First-principles data

the reaction Nb(CH3)2Cl2* → Nb(CH3)2Cl* + Cl* on Si-terminated NbSi2(10-12) by rev-vdW-DF2 (remark: the barrier may be far too high, as the path may not begin at the reactant's lowest pose) => Nb-Cl separation at the saddle point for the dissociating bond 2.94 Å, rigid-slab imaginary frequency at the first-order saddle point, given as a positive number 108 1/cm, Bader charge on the adsorbate in the transition state (net) -0.92 e, ZPE difference between transition state and initial state -0.02 eV